{"compound": "bare TiN(100)", "system": "reaction [C4H7O]* + Ru(dmbd)(CO)3 → [C4H7O]Ru(dmbd)(CO)2* + CO (Ru(dmbd)(CO)3 = tricarbonyl(2,3-dimethylbutadiene)ruthenium) at a full inhibitor layer of butanal (bound by butanal → C4H7O* + ½ H2; 5.6 per nm²), less one molecule per cell,, 1.78 nm² cell", "method": "r2SCAN+rVV10", "remark": "not checked against measurements; from a constrained structure, not a true saddle; its electronic state is in doubt", "barrier height measured from the adsorbed state [eV]": 3.77}
{"compound": "NH2/NH-terminated β-Si3N4(0001) (6.0 NH2/nm², 6.0 NH/nm²)", "system": "etch step (*N)2(*NH)SiBr + HF(g) → (*N)2(*NH)SiF + HBr(g) (HF replacing Br), 1.50 nm² supercell", "method": "HSE06-D3(BJ)//r2SCAN+rVV10 with a ωB97M-V cluster correction", "remark": "r2SCAN+rVV10 missed its lab check on barriers", "barrier height ΔE‡ above the adsorbed pre-reaction complex [eV]": 1.64, "E(TS) − E(separated reactants) [eV]": 0.95, "reverse activation energy relative to the adsorbed products [eV]": 1.81}
{"compound": "α-cristobalite SiO2(101) with 4.9 single Si-OH groups per nm²", "system": "reaction Al-O-H* + Hf(NMe2)4 → Al-O-Hf(NMe2)3* + HNMe2 (next cycle's ligand exchange; following O-H* + AlMe3 → O-AlMe2* + CH4 and then O-AlMe2* + H2O → O-AlMe(OH)* + CH4 and then O-AlMe(OH)* + H2O → O-Al(OH)2* + CH4; the grafted Al is bonded to one O and one OH of the surface), surface cell area 1.63 nm²", "method": "RPBE//r2SCAN+rVV10", "remark": "r2SCAN+rVV10 missed its lab check on barriers; a barrierless path may exist; a higher saddle may lie on the way; a lower path may exist; other bonds change too", "ΔE‡ (from the adsorbed state) [eV]": 0.49, "apparent activation energy (TS relative to the separated reactants) [eV]": 0.01, "reverse activation energy from the adsorbed products [eV]": 0.67, "overall activation energy, largest rise from any state to a later one, with desorption included [eV]": 0.49}
{"compound": "Si(100)-(2×1) slab fully H-capped at the dimers, one H per dimer atom", "system": "etch step (*Si)2(*SiH)SiH + HCl(g) → (*Si)2SiHCl + *SiH2 (HCl breaking the Si-Si dimer bond), surface unit cell of 1.18 nm²", "method": "RPBE//r2SCAN+rVV10", "remark": "r2SCAN+rVV10 missed its lab check on barriers", "barrier height measured from the adsorbed state [eV]": 1.52, "energy of the transition state relative to the isolated reactants [eV]": 1.59, "transition-state energy relative to the final state, E_TS − E_FS [eV]": 2.02, "highest overall barrier between any state and a later state on the energy profile [eV]": 1.59}
{"compound": "Si0.5Ge0.5(100)-(2×1), with one H on each dimer atom", "system": "etch step (*Si)2(*SiH)Ge(OH) + H2O(g) → (*Si)(*SiH)Ge(OH)2 + *SiH (H2O breaking the Ge-Si back bond), at the Ge that starts bonded to O at 1.81, Si at 2.40, Si at 2.42 and Si at 2.46 Å, whose 2.42 Å bond breaks, 1.22 nm² cell", "method": "r2SCAN+rVV10", "remark": "this method missed its lab check on barriers; one random arrangement of the alloy", "barrier height ΔE‡ above the adsorbed pre-reaction complex [eV]": 1.77, "E(TS) − E(separated reactants) [eV]": 1.26, "back-reaction barrier [eV]": 1.00}
{"compound": "H-terminated Si(001)-(2×1) with one subsurface C atom directly below the reaction site", "system": "reaction H* + H* → H2(g) (recombinative desorption) at neighbouring atoms of two dimers in one row (Si-H and Si-H), surface cell area 2.36 nm²", "method": "rev-vdW-DF2//r2SCAN+rVV10", "remark": "r2SCAN+rVV10 missed its lab check on barriers", "E_a [eV]": 2.47, "reverse activation energy from the adsorbed products [eV]": 0.27}
{"compound": "otherwise clean Si(001)-2×1 with one Ga atom at the nearest like top-layer site not bonded to the site", "system": "reaction Cl* + H* → HCl(g) (recombinative desorption) at neighbouring atoms of two dimers in one row (Si-Cl and Si-H), surface cell area 2.36 nm²", "method": "rev-vdW-DF2//r2SCAN+rVV10", "remark": "r2SCAN+rVV10 missed its lab check on barriers; the saddle may be that of another motion", "E_a [eV]": 2.11, "reverse activation energy from the adsorbed products [eV]": 0.12, "overall activation energy, largest rise from any state to a later one, with desorption included [eV]": 2.36}
{"compound": "H-covered Ge(001)-2×1", "system": "reaction Si3H8(g) + H* → SiH3* + Si2H6(g) (exchange with a surface group; the molecule's Si atom gives one of its own H atoms to the leaving group, and takes the surface's) at a surface Ge atom, 2.56 nm² cell", "method": "r2SCAN+rVV10", "remark": "not checked against measurements; a higher saddle may lie on the way", "ΔE‡ (from the adsorbed state) [eV]": 1.89, "apparent activation energy (TS relative to the separated reactants) [eV]": 1.43, "reverse activation energy from the adsorbed products [eV]": 2.05, "overall activation energy, largest rise from any state to a later one, with desorption included [eV]": 1.89}
{"compound": "amorphous HfO2 with 6.7 OH/nm²", "system": "reaction C3H9Si* + H2O → C3H10OSi + H* at a full inhibitor layer of (dimethylamino)trimethylsilane (bound by SiMe3(NMe2) + H* → SiC3H9* + C2H7N; 2.5 per nm²), 1.19 nm² surface unit cell", "method": "HSE06-D3(BJ)//r2SCAN+rVV10", "remark": "r2SCAN+rVV10 missed its lab check on layers' densities and losses; a higher saddle may lie on the way; one patch of a glass that a learned potential made", "barrier height measured from the adsorbed state [eV]": 1.80, "apparent barrier (transition state vs. separated reactants) [eV]": 0.92}
{"compound": "fluorinated anatase TiO2(101), with 5.2 terminal F and 5.2 bridging F per nm²", "system": "etch step *TiF2 + HF(g) → *TiF2-F + H (on 1 F) (HF splitting its H-F bond), 1.16 nm² cell", "method": "r2SCAN+rVV10", "remark": "not checked against measurements", "barrier height ΔE‡ above the adsorbed pre-reaction complex [eV]": 0.71, "E(TS) − E(separated reactants) [eV]": 0.45}
{"compound": "bare Mo(110)", "system": "reaction PhSH → S* + C6H5* + H* (in which further bonds part too; PhSH = benzenethiol), 1.12 nm² cell", "method": "optB88-vdW//r2SCAN+rVV10", "remark": "r2SCAN+rVV10 missed its lab check on barriers", "barrier height measured from the adsorbed state [eV]": 0.41, "apparent barrier (transition state vs. separated reactants) [eV]": -2.71}
{"compound": "bare Ge(001)-2×1 surface", "system": "reaction BH3(g) → BH2* + H* (dissociative adsorption; BH2 goes to the Sn atom and H to the Ge atom) at the two atoms of one dimer (bare Ge and bare Sn), surface cell area 2.56 nm²", "method": "HSE06-D3(BJ)//r2SCAN+rVV10", "remark": "r2SCAN+rVV10 missed its lab check on barriers; the adsorbed state is at another site", "ΔE‡ (from the adsorbed state) [eV]": 0.54}